DFT results

Calculations on Sc₂Pd (Pnma, no. 62) with r²SCAN yield a plasma energy of 2.19 eV, a Fermi-surface rms average of v_F of 1.89 ×10⁵ m/s, a ρ_0λ product of 20.5 ×10⁻¹⁶ Ω m², a smallest principal plasma frequency of 1.60 eV, a ħω_p (max) of 2.71 eV and a ρλ along the most favorable axis of 14.2 ×10⁻¹⁶ Ω m².
With r²SCAN+rVV10, we obtain for C4H8N2O4 (Pbca) an energy separation between the two highest valence bands of 0.00 eV.
With r²SCAN, we obtain for La₃PdIn₁₂ (P4/mmm, no. 123) a 400–700 nm absorption cross section per volume of a sphere in water in the small-particle limit of 15 μm²/μm³ and a 700–1350 nm absorption cross section per volume of a sphere in water in the small-particle limit of 3.1 μm²/μm³.
With r²SCAN, we obtain for Ca2MgGa2 (C2/m) an average Ca Bader charge of 1.33 e, an average Mg Bader charge of 1.27 e and an average Ga Bader charge of -1.97 e.
Calculations on V4Cr2Zn3C3 (C2/c) with r²SCAN yield a C 2p electron count per atom (filled states) of 3.3 and a C 2p-band center vs. E_F (occupied states) of -4.61 eV.
Calculations on Sc₂Rh (I4/mcm, no. 140) with r²SCAN yield a L* of 74, an a* of 2, a b* coordinate in CIELAB colour space of 7 and a C* of 8.
Calculations on NH₄Te₂ (I-42m, no. 121) with r²SCAN+rVV10 yield a N 2p electron count per atom (filled states) of 4.1, a N 2p-band center vs. E_F (occupied states) of -10.56 eV, a H 1s electron count per atom (filled states) of 0.5, a H 1s-band center vs. E_F (occupied states) of -10.58 eV, a Te 5s electron count per atom (filled states) of 1.9 and a Te 5s-band center vs. E_F (occupied states) of -11.06 eV.
Calculations on SbP₂O₇ (P2₁, no. 4) with r²SCAN yield an average Bader volume per Sb atom of 12.0 Å3, an average Bader volume per P atom of 2.9 Å3 and an average Bader volume per O atom of 16.6 Å3.